We ran r2SCAN on HSE06 geometries on Re on C's site in C (space group Fd-3m) (charge 0, spin 1/2, about D2d symmetry, nucleus: C with 4 C at 1.52 to 1.55 Å, 3.93 Å from the atom with the most spin, mean of 4 alike) (remark: in a test radical the isotropic part was over 25% off the all-electron value) and found that its isotropic ¹³C hyperfine coupling a is 4.77 MHz and its axial ¹³C hyperfine coupling b (A∥ = a + 2b) is 0.86 MHz.

When C_Si-C_Si in 3C-CSi (3C polytype, charge +1, spin 1/2, about Cs symmetry, nucleus: C with 4 Si at 1.88 to 1.89 Å, 2.93 Å from the atom with the most spin, mean of 2 alike) is calculated with HSE06 hybrid DFT, the isotropic ¹³C hyperfine coupling a is 14.5 MHz, the axial ¹³C hyperfine coupling b (A∥ = a + 2b) is 3.95 MHz, the net spin on the atom (in its Voronoi cell) is 0.036 electrons, the net s spin on the atom (in its PAW sphere) is 0.003 electrons and the net p spin on the atom (in its PAW sphere) is 0.020 electrons.